Compound; Space group; Theory; Result
Br4 Cl2 K2 Tc1; C2/m; r2SCAN+rVV10; "electron effective mass m* parallel to the reciprocal axis a* 2.2 m_0; electron effective mass m_e* along the c direction 3.5 m_0; electron m* (∥ b) 3.6 m_0"
S14 Si2 Y6 Zn1; P3; DFT (r2SCAN); "electron mass m* in the basal (ab) plane 0.95 m_0; electron effective mass m_e* along the c direction 0.73 m_0"
Bi1 H1 Na2 Sr1; P4/mmm; r2SCAN+rVV10; "electron mass m* in the basal (ab) plane 0.44 m_0; electron effective mass m_e* along the c direction 0.38 m_0"
KBa2AcF8; I-4m2; DFT (r2SCAN); "electron mass m* in the basal (ab) plane 0.53 m_0; electron effective mass m_e* along the c direction 0.51 m_0"
Fr2 Li2 O4 Si1; P-1; DFT (r2SCAN); "m_e* at 20° from [110] 0.33 m_0; electron effective mass at 18° from the c axis 0.42 m_0; m_e* at 16° from [1−10] 0.48 m_0"
Cs4 F10 Ni3; Cmce; r2SCAN+U; effective mass of electrons along the crystallographic a axis 8.2 m_0
Mn(SO4)2·2H2O; P-1; r2SCAN+U+rVV10; "m_e* at 6° from b 4.8 m_0; electron effective mass at 6° from the normal to the ab plane 5.7 m_0; electron mass in a direction 3° away from the perpendicular to the b–c plane 49 m_0"
K6 O7 Si2; P21/c; DFT (r2SCAN); "electron mass in a direction 18° away from the perpendicular to the b–c plane 0.48 m_0; electron effective mass at 18° from the c axis 0.50 m_0; electron m* (∥ b) 0.52 m_0"
K1 Se1 Te1 Y1; R3m; r2SCAN+rVV10; "electron mass m* in the basal (ab) plane 0.46 m_0; electron effective mass m_e* along the c direction 0.76 m_0"
Sn5 Sr1 Te6; C2/m; r2SCAN+rVV10; "m_e* at 8° from [10−1] 0.12 m_0; electron mass transverse to that direction 0.25 m_0"
In2 Se4 Zn1; R3m; r2SCAN+rVV10; "electron mass m* in the basal (ab) plane 0.10 m_0; electron effective mass m_e* along the c direction 0.11 m_0"
Ca1 Cl6 Li2 Mg1; R3; DFT (r2SCAN); "electron mass m* in the basal (ab) plane 1.3 m_0; electron effective mass m_e* along the c direction 1.9 m_0"
K3PdH5; P4/mbm; DFT (r2SCAN); "electron mass m* in the basal (ab) plane 1.3 m_0; electron effective mass m_e* along the c direction 0.89 m_0"
Be1 F2 H6 N2; P21/c; r2SCAN+rVV10; "electron m* (∥ b) 0.56 m_0; electron mass transverse to that direction 0.57 m_0"
C16H18O2; Fdd2; r2SCAN+rVV10; "electron m* (∥ b) 3.6 m_0; effective mass of electrons along the crystallographic a axis 5.4 m_0; electron effective mass m_e* along the c direction 12 m_0"
LiGa(BO3)(OH)·H2O; Cc; r2SCAN+rVV10; "electron effective mass at 9° from the c axis 0.54 m_0; electron m* (∥ b) 0.57 m_0; electron mass in a direction 9° away from the perpendicular to the b–c plane 0.58 m_0"